r2SCAN+rVV10 run on dicobalt hexacarbonyl tert-butylacetylene adsorbed on amorphous SiO2 with 4.1 OH per nm², associative (non-dissociative) adsorption at 0.69 nm⁻² (remark: one small patch, and a learned potential made the glass; the surface is metastable, as it has a lower form) finished: sum of the net atomic Bader charges over the adsorbate = 0.02 e, adsorption-induced vacuum level shift = 0.19 eV
scalar-relativistic ωB97M-V run on isolated system of one neutral neon atom and one neutral tungsten atom, lowest electronic state obtained, classical binary collision, repulsive part of the potential only, energy in the centre-of-mass frame (remark: not checked against measurements) finished: transport cross section at 100 eV = 3.30 Å², transport cross section at 300 eV = 1.95 Å², transport cross section at 1000 eV = 1.03 Å², transport cross section at 3000 eV = 0.514 Å²
r²SCAN run on wurtzite AlN with B on 8.33% of the cation sites, (0001) film at +2% biaxial strain, one quasi-random Al44B4N48 cell, single domain (remark: not checked against measurements) finished: piezoelectric constant e33 = 1.82 C/m2, piezoelectric constant e31 = -0.40 C/m2, piezoelectric constant e15 = -0.04 C/m2, effective piezoelectric stress coefficient e31,f of a clamped film = -0.98 C/m2
ωB97M-V//ωB97X-D3(BJ) run on gaseous BH2(SMe), name: (methanethiolato)borane finished: ΔE for cation relaxation from the neutral equilibrium structure = -0.38 eV
r2SCAN-D4//ωB97X-D3(BJ) run on gas-phase negative ion formation via e⁻ + TaI4 → TaI3 + I⁻ (remark: not checked against measurements; a ground state's spin is unsure) finished: thermochemical onset at 0 K = 0.16 eV
LAK with a full core hole on r2SCAN geometries run on amorphous multicomponent oxide with In, Ga and Zn cations in a mole ratio of 4:2:3, O atom (neighbours Zn at 1.87 Å (which has 4 O), In at 2.06 Å (5 O), In at 2.08 Å (6 O)), sample 2, generated by quenching, no defect introduced, smeared by 1 eV, energy axis anchored to the peak position measured for ZnO (remark: not checked against measurements; a learned potential made the glass) finished: O K-edge XANES peak height (absolute cross section, peak 1 of 3) = 0.76 Mb, O K-edge absorption cross section at the 2nd of 3 peaks = 0.78 Mb, O K-edge NEXAFS cross section at the 3rd of 3 maxima = 0.47 Mb
HSE06 ΔSCF on r2SCAN geometries run on a-InGaZnO4, Ga atom (neighbours O at 1.79, 1.82, 1.94 and 2.06 Å; nearest metal Ga at 2.90 Å; 2.28 Å from the defect) at an O vacancy (charge +2; the missing O was bonded to 2 Ga and 1 Zn; nearest metals Zn at 1.6 Å, Ga at 2.3 Å, Ga at 2.3 Å, Ga at 2.6 Å and Ga at 3.2 Å) (remark: not checked against measurements; a learned potential made the glass; without the cell's charged background, about 0.2 eV higher per unit of positive charge) finished: Ga 2p XPS binding energy shift vs. the mean over Ga atoms in the defect-free film = 0.90 eV
B2GP-PLYP-D3(BJ)//ωB97X-D3(BJ) run on CCl⁻ formation by electron attachment to gas-phase CHCl with loss of a neutral hydrogen atom (remark: not checked against measurements; a ground state's spin is unsure) finished: thermochemical onset at 0 K = 2.07 eV
ωB97M-V with measured sublimation enthalpies and rev-vdW-DF2's formation energy of the solid run on reaction Ni(CO)4(g) + Al(CH3)3(g) → NiAl(s) + 3/2 C2H6(g) + 4 CO(g) (remark: this method missed its lab check) finished: reaction enthalpy at 298 K = -1.18 eV
r2SCAN+rVV10 run on Zn/Si co-substituted wurtzite AlN with cation-site fractions of 16.7% Zn and 16.7% Si, relaxed lattice parameters and positions (zero stress), one Al32Zn8Si8N48 SQS, no configurational averaging finished: effective coordination number around Al = 3.9, mean bond length at Al sites = 1.881 Å, effective coordination number around Zn = 3.9, mean bond length at Zn sites = 2.007 Å, effective coordination number around Si = 3.9, mean bond length at Si sites = 1.767 Å
r2SCAN+rVV10 run on AlN(0001) (initially 0.75 ML NH2 + 0.25 ML NH3 filling the Al top sites) with 1.0 Cl atoms per nm² in place of NH2, 1.00 nm² supercell (remark: the polar slab has an unscreened field) finished: valence band maximum of the slab's upper half relative to vacuum = -5.47 eV, local LUMO energy in the slab's upper half (vacuum level as zero) = -1.11 eV
r²SCAN run on amorphous In-Ga oxide (In:Ga = 1:2), O atom (bonded to 1 In and 2 Ga; 2.74 Å from the defect) at interstitial H (charge -1; as H on metal; nearest metals Ga at 1.5 Å, Ga at 2.1 Å, In at 2.8 Å, Ga at 2.8 Å and In at 2.9 Å) (remark: such values missed their lab check; a learned potential made the glass; usually not the lowest form at this charge) finished: nuclear quadrupole coupling constant C_Q of ¹⁷O = 5.94 MHz, ηQ = 0.40
LAK + Landauer transport run on non-symmetric (-3 0 1)/(-5 -1 8) boundary between C11b MoSi2 crystallites misoriented by 50° (remark: the same calculation in r2SCAN missed its lab check on pure metals' clean boundaries; sensitive to the cell, as the crystal has few channels; a form of nearly equal energy has another resistance) finished: RA product = 73.9 fΩ m², mean reflection coefficient for electrons arriving from the (-3 0 1) grain = 88.4 %, mean reflection coefficient for electrons arriving from the (-5 -1 8) grain = 89.8 %, Landauer conductance per unit area = 0.01206 ×10¹⁵ S/m²
r2SCAN on r2SCAN+rVV10 geometries run on phosphosilicate glass with one P to eight Si (modelled as Si32P4O74), reaction Si-O + HCl → Si-Cl + H-O of one molecule with one Si-O bond, at one 1.63 Å bond picked for a low transition state, with the attacked Si bonded to 4 O, and the leaving O to 2 Si at an angle of 127° to the bond (remark: not checked against measurements; the glass is a bond-switching model) finished: ΔE(free molecule + empty glass → pre-reaction complex) = -0.11 eV
harmonic transition-state theory on RPBE//rev-vdW-DF2 run on the reaction RuO4* → RuO3* + O* on Ru(0001) precovered with 7.9 H per nm², 1.02 nm² cell (remark: an adsorbed state may be short-lived; it may split as it lands; no saddle, as the path falls straight to the products; may be too fast, as any rise to the separated fragments isn't counted) finished: decadic logarithm of the forward rate coefficient in s⁻¹ at 200 °C = 13.0, decadic logarithm of the forward rate coefficient in s⁻¹ at 300 °C = 13.1, decadic logarithm of the forward rate coefficient in s⁻¹ at 400 °C = 13.1
DFT-LDA run on (Gd, Nb)-codoped t-ZrO2 (P42/nmc) with dopants on 6.25% and 6.25% of cation sites, respectively, relaxed lattice parameters and positions (zero stress), one Zr28Gd2Nb2O64 SQS, no configurational averaging (remark: the same calculation in r2SCAN+rVV10 missed its lab check) finished: energy relative to the polar o-phase (Pca2_1) = -5.3 meV per formula unit